Within GGA-PBEsol, TlI-type SnS (+3% (001) biaxial strain) is found to have a ΔE vs. the undeformed cell of 8.480 meV per atom and a mean in-plane normal stress in the tension-positive convention of 1.883 GPa. Sr2TeCl2 in P-3m1 (keeping the Ca2TeCl2 lattice) was studied in r2SCAN+D3(BJ), where its incompressibility equals 66 GPa. LaPdPb in P-6m2 was studied in HSE (remark: doubtful), where its density of states within about 0.2 eV of the Fermi energy equals 0.286 states/eV per atom and its mean Fermi velocity ⟨vF⟩ equals 6.708 10⁵ m/s. Within GGA-PBEsol, Ir2Ni4Al2C in P4/mmm is found to have a calculated electronic band gap of 0.00 eV. Within MACE-MPA-0 (machine-learned potential), Ti8Ru3Cu5 in P4mm is found to have an elastic constant C44 of 76.27 GPa, a Poisson's ratio (Voigt–Reuss–Hill average) of 0.339, a vL (polycrystal) of 5.417 km s⁻¹, a polycrystalline shear wave velocity of 2.674 km s⁻¹ and a Debye temperature from elastic constants of 365.9 K. Within GGA-PBEsol, CrMoF6 in R-3 is found to have a volume of 12.6 Å³ per atom. B5AlP5As in P3m1 (+1.5% uniaxial strain along [11-20]) was studied in PET-OMat-S (machine-learned potential), where its ΔE vs. the undeformed cell equals 2.256 meV per atom and its uniaxial stress σ (positive in tension) equals 3.631 GPa. Ba6ScPbO2 in P4/mmm (P4/mmm ordering, 33% unlike pairs) was studied in GGA-PBEsol, where its density of states within about 0.4 eV of the Fermi energy equals 1.071 states/eV per atom and its relative energy vs. Fm-3m ordering equals -2.767 meV per atom. paramontroseite VO2 in Pnma (-0.8% (010) biaxial strain) was studied in SOGGA11, where its magnetic moment per atom equals 0.33 μ_B/atom. Within RPA@r2SCAN, NbMo3 in Immm is found to have an enthalpy of formation of -0.08 eV per atom. Within PBEsol+D3(BJ), CaBePH in P3m1 is found to have a volume of 12.6 Å³ per atom. Within HSE, K3NaAu2As2 in Pm (at 2 GPa) is found to have a calculated smallest direct gap of 1.515 eV.